DFT results

Experiment gives SiC (phase not stated) a density of 3.21 g/cm³ (pore-free).
Q: What does DFT (r2SCAN) give for orthorhombic SiC (Pnnm)?
A: The density is 3.075 g/cm³, the mean distance to the nearest neighbour is 1.753 Å, the lattice constant a is 4.432 Å, the lattice constant b is 6.329 Å, the lattice constant c is 3.088 Å and the mean distance from the C site to its 4 nearest neighbours is 1.831 Å.

Task: estimate the DFT-PBEsol result for orthorhombic Sc-Co-Ru compound Sc6Co2Ru3 (Immm).
Answer: formation energy -0.39 eV/atom

Q: What does DFT-PBEsol give for trigonal cesium sodium manganese hydride (Cs2NaMnH6) (P-3m1) (+3% biaxial strain parallel to (0001))?
A: The lattice constant a is 6.360 Å, the lattice constant c is 5.609 Å, the density is 2.956 g/cm³, the mean distance to the nearest neighbour is 2.009 Å, the shortest distance from Cs to its first shell of neighbours is 3.046 Å and the longest distance from Cs to its first shell of neighbours is 3.215 Å.

Task: estimate the DFT-PBEsol result for rhombohedral gallium aluminum nitride (Ga5Al3N8) (R3m).
Answer: volume 11.0 Å³/atom

Q: What does DFT (LDA) give for WAu3 (Pmmn) (remark: doubtful: it includes the strain energy of another functional's geometry)?
A: The formation energy is 0.45 eV/atom.

Task: estimate the SevenNet-l3i5 (machine-learned potential) result for monoclinic AuAsSe4 (C2/c) (remark: doubtful: it relaxed to a cell whose proportions differ from the given one's by over 8%).
Answer: bulk modulus 11 GPa

Q: What does HSEsol give for trigonal Ta2WS4Se2 (P3m1)?
A: The computed band gap is 0.00 eV.

Q: What does hybrid DFT (HSE06) give for orthorhombic gallium aluminum nitride (Ga2AlN3) (C2221)?
A: The formation energy is -0.91 eV/atom.

Task: estimate the DFT-PBEsol result for Mn5B2 (C2/c) (+1% uniaxial strain along [010]).
Answer: density of states within about 0.4 eV of the Fermi level 1.086 states/eV per atom, spin polarisation near the Fermi level 8.30 %, largest spin moment on one atom 1.054 μB, energy relative to the unstrained cell 0.748 meV/atom and uniaxial stress, positive in tension 2.699 GPa

Q: What does DFT (r2SCAN) give for Sc2Ga4AlInO12 (C2) (-1% uniaxial strain along [100])?
A: The lattice constant a is 9.563 Å, the lattice constant b is 9.084 Å, the lattice constant c is 5.321 Å, the density is 5.112 g/cm³, the mean distance to the nearest neighbour is 1.881 Å and the shortest distance from Ga to its first shell of neighbours is 1.822 Å.

Q: What does MACE-MPA-0+D3(BJ) (machine-learned potential) give for monoclinic Cu2GaAlTe2Se2 (C2) (remark: without LO-TO splitting)?
A: The highest zone-center phonon is 321 cm-1.

Task: estimate the DFT (r2SCAN) result for tetragonal Ru-Ir-Co compound Ru2Ir9Co (P4/mmm) ((100) biaxial strain, ε∥ = +1%, ε⊥ = 0).
Answer: density of states within about 0.4 eV of the Fermi level 0.922 states/eV per atom and spin polarisation near the Fermi level -2.74 %

Q: What does PET-OMat-S (machine-learned potential) give for monoclinic Y3Te2Se2 (C2/m)?
A: The formation energy is -1.68 eV/atom.

Q: What does DFT (r2SCAN) give for monoclinic PdPt2AsTe (P21/m)?
A: The mean distance from the Pt site to its first shell of neighbours is 2.838 Å.

Q: What does WC give for FePt6Ni (P4/mmm) (-1% biaxial strain in the (001) plane) (remark: doubtful)?
A: The spin polarisation near the Fermi level is -22.56 %.

Q: What does DFT (r2SCAN) give for monoclinic Sn4AtI7 (Cm)?
A: The electron effective mass is 0.32 m_e.

Q: What does AM05 give for cubic Fe8Co4SiGe3 (P-43m)?
A: The magnetic moment is 1.24 μB/atom.

Task: estimate the DFT-PBEsol result for tetragonal Ti2RhNiAg2Al2 (P4mm).
Answer: density of states within about 0.4 eV of the Fermi level 0.573 states/eV per atom and energy relative to the P-4m2 order 61.98 meV/atom

Task: estimate the DFT (r2SCAN) result for tetragonal Mg-Pt-Hg compound Mg4Pt3Hg (P4/mmm).
Answer: density of states within about 0.2 eV of the Fermi level 0.278 states/eV per atom

Task: estimate the MACE-MPA-0 (machine-learned potential) result for trigonal Co-Ni compound Co2Ni (P-3m1).
Answer: lowest optical phonon at the zone centre (negative if imaginary) 113.4 cm⁻¹

Task: estimate the hybrid DFT (HSE06) result for Mg3Hg4Se2Te5 (R3m) (+0.8% uniaxial strain along [0001]).
Answer: computed smallest direct gap 0.547 eV, energy relative to the unstrained cell 0.349 meV/atom and uniaxial stress, positive in tension 0.440 GPa

Task: estimate the DFT-PBEsol result for cubic Sr-Zr-Ir-Al compound SrZrIrAl (F-43m).
Answer: formation energy -0.21 eV/atom

Q: What does hybrid DFT (HSE06) give for orthorhombic copper zinc hafnium sulfide (Cu2ZnHfS4) (Pmn21)?
A: The formation energy is -0.94 eV/atom.

Task: estimate the DFT (r2SCAN) result for orthorhombic vanadium cobalt germanide (VCoGe) (Pnma) (-0.8% biaxial strain parallel to (001)) (remark: doubtful: the average over energy may be far from the value at the Fermi level itself, and can even change the other way).
Answer: density of states within about 0.4 eV of the Fermi level 0.769 states/eV per atom